Calculated properties

## orthorhombic KBa2Br5 in Immm
r2SCAN+rVV10 results
calculated band-gap energy: 4.04 eV

## trigonal KNaHfBr6 in P-31c
HSE06 results
calculated band-gap energy: 4.64 eV

## triclinic RbScSn2F8 in P-1
HSE06 results
calculated band-gap energy: 4.08 eV

## tetragonal CuBe2GaTe4 in I-42m
HSE06 results
calculated band-gap energy: 1.61 eV

## hexagonal SrPt6Ga4 in P-6m2
r²SCAN results
calculated band-gap energy: 0.00 eV

## trigonal Na5Cr(PO4)2F2 in P-3
r2SCAN+U results
calculated band-gap energy: 3.65 eV

## YAgAu4 in P6/mmm
HSE06 results
calculated band-gap energy: 0.00 eV

## rhombohedral CsTlZn2Cl8 in R-3
HSE06 results
calculated band-gap energy: 2.57 eV

## orthorhombic PdPt3Si2 in Pmc21
r²SCAN results
calculated band-gap energy: 0.00 eV

## hexagonal NdCrGe3 in P63/mmc
r²SCAN results
remark: 4f levels left out
calculated band-gap energy: 0.00 eV

## monoclinic AgMn2Se4 in P2/m
HSE06 results
calculated band-gap energy: 0.00 eV

## tetragonal CePa4O10 in I4/mmm
HSE06 results
calculated band-gap energy: 0.00 eV

## monoclinic Rb2NiHCl6 in C2/m
HSE06 results
calculated band-gap energy: 2.04 eV

## NpS2Br2 in C2/m
HSE06 results
calculated band-gap energy: 2.04 eV

## hexagonal Y3GeN2 in P63/mmc
r²SCAN results
calculated band-gap energy: 0.00 eV

## orthorhombic Tl3Al2(PO4)3 in Pnma
HSE06 results
calculated band-gap energy: 4.67 eV

## monoclinic Tl2SrNb2O7 in C2/m
HSE06 results
calculated band-gap energy: 2.47 eV

## tetragonal Ba4GaBi4 in P42/nmc
HSE06 results
calculated band-gap energy: 0.00 eV

## monoclinic Sr2AuP2 in C2/m
HSE06 results
calculated band-gap energy: 0.00 eV

## triclinic C6H6N4O8 in P-1
HSE06 results
calculated band-gap energy: 4.55 eV

## Rb3Y2PuO6 in C2/m
HSE06 results
calculated band-gap energy: 2.45 eV

## KCuZrTe3 in P21/m
r2SCAN+rVV10 results
calculated band-gap energy: 0.09 eV

## Rb2GaAlSe4 in Fddd
HSE06 results
calculated band-gap energy: 3.30 eV

## hexagonal FeIr3 in P63/mmc
r²SCAN results
calculated band-gap energy: 0.00 eV